We ran r2SCAN+rVV10 on non-crystalline H48B22N22C8 (density 1.651 g/cm³) (remark: a learned potential made the glass) and found that its elastic modulus (E) is 80.9 GPa, its mean coordination number is 3.47, its mean bond distance is 1.494 Å, its formation energy per atom is -0.496 eV per atom and its hydrostatic pressure P is 3.7 GPa. We ran r2SCAN with HSE06's shift on non-crystalline SiO0.878N0.748 (remark: a learned potential made the glass) and found that its theoretical optical gap E_opt from Tauc extrapolation is 5.44 eV and its RI at 633 nm is 1.701. We ran r2SCAN+rVV10 on non-crystalline 52.6PbO–42.1BaO–5.3Bi2O3 (mol%) (remark: a learned potential made the glass) and found that its density is 6.960 g/cc, its elastic modulus (E) is 29.4 GPa, its average number of nearest neighbors per cation is 4.29, its mean bond distance is 2.472 Å and its formation energy per atom is -1.85 eV per atom. We ran r2SCAN+rVV10 on non-crystalline 66.2HfO2–27.4Ta2O5–6.4ZrO2 (mol%) (remark: a learned potential made the glass) and found that its density is 8.621 g/cc, its elastic modulus (E) is 131 GPa, its average number of nearest neighbors per cation is 6.27, its mean bond distance is 2.061 Å and its formation energy per atom is -3.40 eV per atom. When non-crystalline 66.7SiO2–19.3K2O–14P2O5 (mol%) is calculated with r²SCAN (remark: a learned potential made the glass), the dielectric constant κ (static) is 5.28. When non-crystalline 91SiO2–9SrO (mol%) is calculated with r2SCAN with HSE06's shift (remark: a learned potential made the glass), the theoretical optical gap E_opt from Tauc extrapolation is 7.18 eV and the RI at 633 nm is 1.499. We ran r2SCAN+rVV10 on non-crystalline C59Si35H6 (density 2.712 g/cm³) (remark: a learned potential made the glass) and found that its elastic modulus (E) is 263 GPa, its mean bond distance is 1.821 Å, its formation energy per atom is 0.346 eV per atom and its hydrostatic pressure P is -1.5 GPa. We ran r2SCAN with HSE06's shift on amorphous As30Te50Se20 (remark: a learned potential made the glass) and found that its RI at 1550 nm is 4.100. We ran r2SCAN+rVV10 on amorphous Zr51Ti49 oxide (remark: a learned potential made the glass) and found that its density is 4.801 g/cc, its elastic modulus (E) is 137 GPa, its average number of nearest neighbors per cation is 6.21, its mean bond distance is 2.054 Å and its formation energy per atom is -3.49 eV per atom. We ran r2SCAN with HSE06's shift on amorphous Ge23Se77 (remark: a learned potential made the glass) and found that its RI at 1550 nm is 2.490.